DFT results

Task: estimate the DD-RSH-CAM result for N on S's site in Ag2BeGeS4 (I-4).
Answer: (0/−) CTL above the VBM 0.81 eV and (0/−) CTL below the CBM 2.34 eV